LaAuIn$_{2}$Si (No. 44) | DFT (PBEsol) | average volume per atom 22.6 A^3/atom
GaAl$_{6}$Sb$_{7}$ (No. 160) | DFT (PBEsol) | conduction-band effective mass 0.08 m_e
Au$_{2}$N$_{2}$C$_{2}$SO (No. 6), +3% biaxial strain parallel to (001) | PET-OMat-S+D3(BJ) (machine-learned potential) | E$_{strained}$ − E$_{unstrained}$ 1.902 meV per atom | average in-plane stress (σ$_{xx}$ + σ$_{yy}$)/2 (tensile > 0) 0.560 GPa
Zn2HfO4 (Pbam) | MS1 | hole effective mass (harmonic mean over directions) 1.458 m_e
SrAlSi (No. 63) | DFT (PBEsol) | room-temperature resistivity 29.6 μΩ·cm
InAl$_{3}$BiAs$_{3}$ (No. 6) | PET-MAD-S 1.6 (machine-learned potential) | average volume per atom 26.4 A^3/atom
ordered Ta$_{1.5}$Nb$_{1.5}$Pt (No. 155) | DFT (r2SCAN) (remark: doubtful) | room-temperature resistivity 222.6 μΩ·cm
SnSi$_{6}$C (No. 8) | r²SCAN+SOC | calculated bandgap 0.00 eV
HfZrAl (No. 194) | DFT (PBEsol) | ρ$_{0λ}$ within the basal plane 13.65 10⁻¹⁶ Ω m² | c-axis resistivity scaling figure of merit (ρ$_{0λ}$) 8.628 10⁻¹⁶ Ω m² | VRH Poisson's ratio 0.275 | longitudinal sound speed in the polycrystalline material 4.826 km/s | polycrystalline transverse sound velocity 2.689 km/s | θ$_{D}$ from the mean sound velocity 330.4 K
In$_{2}$AuBi$_{3}$ (No. 8) | hybrid DFT (HSE06) | ΔH$_{f}$ 0.03 eV/atom
SnIn (No. 12) | DFT (PBEsol) | frequency of the lowest Γ-point optical mode (negative values denote imaginary frequencies) 29.33 cm⁻¹
In$_{5}$Ga$_{2}$Sb$_{3}$As$_{4}$ (No. 160) | r²SCAN0 | calculated bandgap 0.30 eV
ZrAg5 (P4/mmm) | DFT (r2SCAN) | ΔH$_{f}$ 0.00 eV/atom
ordered Ta$_{0.5}$Nb$_{0.5}$ (No. 227) | DFT (r2SCAN) | average volume per atom 18.0 A^3/atom
BiSb3S4TeSe (Cm) | optPBE-vdW | average volume per atom 28.3 A^3/atom
BaNi2Ge2O7 (I4/mmm) | hybrid DFT (HSE06) (remark: not the ground state) | calculated bandgap 1.84 eV
Zn$_{2}$TiGeO$_{6}$ (No. 146) | SevenNet-l3i5+D3(BJ) (machine-learned potential) | average volume per atom 10.1 A^3/atom
Cd$_{5}$ZnSSe$_{5}$ (No. 146), +0.5% biaxial strain parallel to (0001) | PET-OMAD-S (machine-learned potential) | frequency of the lowest Γ-point optical mode (negative values denote imaginary frequencies) 35.88 cm⁻¹
Al$_{2}$S$_{2}$Te (No. 109) | r²SCAN+D4 | ΔH$_{f}$ -1.07 eV/atom
ordered In$_{0.8}$Ga$_{0.2}$P$_{0.6}$As$_{0.4}$ (No. 44) | DFT (r2SCAN) | mass density 4.996 g/cm³ | ⟨d$_{NN}$⟩ 2.536 Å | a-axis length 4.159 Å | lattice constant b 4.169 Å | c lattice constant 29.59 Å | average distance from the As site to its 4 nearest neighbors 2.584 Å
Rb4Li2BiSb (Amm2) | DFT (PBEsol) (remark: without LO-TO splitting) | ω$_{max}$(Γ) 422 cm⁻¹
magnesium hexafluorostannate (MgSnF$_{6}$) (No. 148) | DFT (PBEsol) | ΔH$_{f}$ -2.91 eV/atom
WRh$_{2}$Cu (No. 139) | DFT-LDA | average volume per atom 13.2 A^3/atom
CsLi$_{2}$Sb (No. 166) | GW (G0W0 from r²SCAN) | calculated bandgap 1.68 eV
boron monoselenide (BSe) (No. 166) | r²SCAN+D3(BJ) | average volume per atom 16.1 A^3/atom
BaSr2As2 (P-3m1) | N12 (remark: doubtful) | conduction-band effective mass 0.63 m_e
ordered BeS$_{0.5}$Se$_{0.5}$ (No. 115), -1% biaxial strain parallel to (100) | vdW-DF3-opt2 | average volume per atom 15.4 A^3/atom
ZrTiWSi6 (P2) | DFT (PBEsol) | ΔH$_{f}$ -0.57 eV/atom
Al$_{3}$NP$_{2}$ (No. 115) | DFT-LDA (remark: doubtful) | hole effective mass (harmonic mean over directions) 0.342 m_e
HfNbO4 (No. 119), at 12 GPa | DFT (r2SCAN) | relative volume change -6.814 %
TiTa$_{2}$Mo$_{5}$ (No. 139) | EAM (force field) (remark: without LO-TO splitting) | ω$_{max}$(Γ) 297 cm⁻¹
LaAu$_{2}$ZnSi (No. 119) | PET-OMat-S (machine-learned potential) | Voigt–Reuss–Hill shear modulus 21.94 GPa | polycrystalline Young's modulus (Hill) 61.17 GPa | C$_{11}$ 135.5 GPa | C$_{12}$ 65.99 GPa | C$_{13}$ 87.18 GPa | C$_{33}$ 115.1 GPa